We ran Stillinger-Weber (force field) on Hg2SeTe (space group P-4m2) (-3% uniaxial strain along [001]) and found that its lowest optical phonon at the zone centre (negative if imaginary) is 58.13 cm⁻¹.
We ran GFN1-xTB (tight binding) on HfTi3O8 (space group Cmmm) (+1% biaxial strain in the (001) plane) and found that its computed band gap is 1.47 eV.
We ran GGA-PBE on Hf2NbS8Zr (space group No. 115) (remark: doubtful) and found that its density of states within about 0.4 eV of the Fermi level is 0.322 states/eV per atom.
We ran LDA on K2NbO6Ta (space group No. 123) and found that its computed band gap is 1.43 eV. In experiments on KTa0.5Nb0.5O3 (alloy), the band gap is 3.6 eV.
We ran AM05 on As2TiW (space group No. 44) (remark: doubtful: it includes the strain energy of another functional's geometry) and found that its energy of formation is -0.50 eV/atom.
We ran SevenNet-0+D3(BJ) (machine-learned potential) on GaLa4LiO8 (space group No. 12) and found that its shear modulus (Hill average) is 59.05 GPa, its Young's modulus (Hill average) is 150.5 GPa, its Poisson's ratio (Hill average) is 0.274, its longitudinal speed of sound in a polycrystal is 5.302 km/s, its transverse speed of sound in a polycrystal is 2.957 km/s and its elastic Debye temperature is 413.2 K.
When AlMn (space group No. 221) is calculated with LDA, the volume is 12.0 Å³/atom.
When Br4Cs6O (space group No. 167) is calculated with LAK, the mean electron mass is 0.40 m_e.
We ran GGA-PBE on FeGa2Ru (space group No. 123) (under 6 GPa pressure) and found that its density of states within about 0.2 eV of the Fermi level is 0.973 states/eV per atom, its mean Fermi velocity is 3.161 10⁵ m/s and its spin polarisation near the Fermi level is -55.30 %.
We ran SevenNet-0 (machine-learned potential) on Mg2GeSiO6 (space group R3) and found that its bulk modulus is 176 GPa.
We ran GGA-PBE on Ga2AlAs3 (space group Cm) (Cm order with 50% unlike pairs) and found that its density is 4.573 g/cm³, its mean distance to the nearest neighbour is 2.484 Å, its lattice constant a is 21.09 Å, its lattice constant b is 4.063 Å, its lattice constant c is 7.030 Å and its β of the conventional cell is 109.4 °.
We ran r²SCAN on Co2FeMnNi2Pt2 (space group No. 123) and found that its density of states within about 0.4 eV of the Fermi level is 0.716 states/eV per atom, its spin polarisation near the Fermi level is -50.41 % and its largest spin moment on one atom is 3.666 μB.
When Co2Ni2Pd (space group No. 166) (under 20 GPa pressure) is calculated with EAM (force field), the volume is 10.9 Å³/atom.
When InGaAl2N4 (space group I-4) (+2.4% uniaxial strain along [100]) is calculated with LDA, the lattice constant c is 8.900 Å, the density is 5.288 g/cm³, the mean distance to the nearest neighbour is 1.921 Å, the shortest distance from In to its first shell of neighbours is 2.119 Å, the longest distance from In to its first shell of neighbours is 2.119 Å and the mean transverse strain is -0.849 %.
When a two-dimensional structure of MoS3SeW is calculated with LDA, the computed smallest direct gap is 1.653 eV.
We ran GGA-PBEsol on Rh2Ni3Al10 (space group P4/mmm) (+4.5% biaxial strain in the (001) plane) and found that its volume is 16.7 Å³/atom.